When cubic LiBr(100) deposited on rhombohedral Bi2Te3(0001) is calculated with r²SCAN+rVV10 with HSE06 band edges, the valence offset (film less substrate) is -1.52 eV and the conduction offset (film less substrate) is 4.35 eV.
We ran r²SCAN+rVV10 with HSE06 band edges on cubic NaBr(100) deposited on monoclinic NdSe2(100) (remark: 4f levels left out) and found that its valence offset (film less substrate) is -2.88 eV and its conduction offset (film less substrate) is 2.01 eV.
When cubic RbBr(110) deposited on orthorhombic RbO(011), lattice match 2 is calculated with r²SCAN+rVV10 with HSE06 band edges, the valence offset (film less substrate) is -3.24 eV and the conduction offset (film less substrate) is -1.38 eV.
When orthorhombic YF3(101) deposited on rhombohedral KLuS2(0001) is calculated with r²SCAN+rVV10 with HSE06 band edges, the valence offset (film less substrate) is -7.47 eV and the conduction offset (film less substrate) is -0.439 eV.
We ran r²SCAN+rVV10 with HSE06 band edges on cubic CsF(100) deposited on cubic BaZrO3(100) and found that its valence offset (film less substrate) is -2.15 eV and its conduction offset (film less substrate) is 0.514 eV.
When triclinic Mg2V2O7(001) deposited on palmierite-type Sr3V2O8(0001) is calculated with r²SCAN+rVV10 with HSE06 band edges, the valence offset (film less substrate) is -1.28 eV and the conduction offset (film less substrate) is -2.29 eV.
We ran r²SCAN+rVV10 with HSE06 band edges on tetragonal LaOCl(001) deposited on cubic PbS(100) and found that its valence offset (film less substrate) is -3.37 eV and its conduction offset (film less substrate) is 1.79 eV.
We ran r²SCAN+rVV10 with HSE06 band edges on t-ZrO2(001) deposited on cubic AlP(100) and found that its valence offset (film less substrate) is -3.26 eV and its conduction offset (film less substrate) is 0.170 eV.
We ran r²SCAN+rVV10 with HSE06 band edges on cubic InSb(100) deposited on monoclinic CuNbO3(110) and found that its valence offset (film less substrate) is 1.95 eV and its conduction offset (film less substrate) is -0.207 eV.